compound, symmetry, case, method, remark, bulk modulus B0 [GPa], measured
AuBiO2, P2_1/m, -, r2SCAN+D3(BJ), -, 70, -
Zr2ZnN, Cmcm, -, DFT (PBEsol), -, 153, -
Ni5PbGe, P4/mmm, -, DFT (PBEsol), -, 171, -
TiSn3S8, R-3m, -, MACE-MPA-0 (machine-learned potential), -, 48, -
CaLaGaPb, Amm2, -, PET-OMat-S (machine-learned potential), -, 43, -
Ti2TaMoRh2, P4mm, on the lattice of Ti2TaMoCu2, DFT (PBEsol), -, 224, -
GaBP2, R3m, on the lattice of GaBAs2, r2SCAN meta-GGA, -, 60, -
K2SrCd2Te4, C2/m, -, PET-OMat-S (machine-learned potential), -, 16, -
LuAgPb, P6_3mc, -, PET-OMat-S (machine-learned potential), -, 63, -
InAl5AsSb5, P3m1, -, SevenNet-l3i5 (machine-learned potential), -, 48, -
Y3TiCo8, R3m, -, PET-OMat-S (machine-learned potential), -, 101, -
Zr6CBi, R-3, -, DFT (PBEsol), -, 109, -
TaIr2Co, Ama2, -, SevenNet-0 (machine-learned potential), -, 289, -
W3Sn, Pm-3n, -, DFT (PBEsol), -, 263, -
Cs2TeCl4Br2, I4/mmm, -, PET-OMAD-S (machine-learned potential), -, 10, -
Mn2SiGe, P2_1, -, SevenNet-0 (machine-learned potential), -, 127, -
MoWCr10, P-1, -, DFT (PBEsol), -, 281, -
Ir2Sn, Pnma, -, r2SCAN meta-GGA, -, 235, -
RhCuZn4, C2/m, -, PET-OMAD-S (machine-learned potential), -, 132, -
ScPd6Ge2, P-62m, -, PET-MAD-S 1.6 (machine-learned potential), -, 138, -
Ru3Co4Ag, Cm, -, PET-OMat-S (machine-learned potential), -, 189, -
Co4Au5, I4/mmm, -, EAM (force field), doubtful: it relaxed to a cell whose proportions differ from the given one's by over 8%, 178, -
In4TeS3, C2/m, Cm order with 50% unlike pairs, PET-MAD-S 1.6 (machine-learned potential), -, 27, -
Ba2Zn2GeSn, P-6m2, -, SevenNet-l3i5 (machine-learned potential), -, 36, -
Hf3Ir5, Pbam, -, PET-OMAD-S (machine-learned potential), -, 241, -
MnFe6Ge6, P6/mmm, -, SevenNet-l3i5 (machine-learned potential), -, 132, -
Zr4Se5S3, Pm, -, rVV10, -, 35, -
Fe5Pt4Ni, P4/mmm, -, r2SCAN meta-GGA, -, 215, -
Au3Cu3Ga2, Pmmm, -, r2SCAN meta-GGA, -, 143, -
hcp Cu, -, -, EAM (force field), -, 133, Cu (Fm-3m): bulk modulus 140 GPa (cold-drawn)
Ga4As3Sb, P-43m, -, DFT-LDA, -, 69, -
Hf5Al4, P6_3/mcm, -, DFT (PBEsol), -, 116, -